We ran DFT (LDA) on MgGeSi2N4 in I-4 and found that its volume per atom is 11 A^3/atom.